Calculated properties

1. 4H-carborundum (space group P63mc), Al dopant on a Si site, polytype 4H, site Si_h, q = -1, carrier scattering excluded, direction-averaged: HSE06 (partly with r2SCAN force constants) + T-matrix and Boltzmann transport (remark: the same calculation in r2SCAN missed its lab check on dopants that give free carriers; the defect's scattering is probably a little low) defect density required to reduce the lattice thermal conductivity by 10% at room temperature 8.9e+19 cm⁻³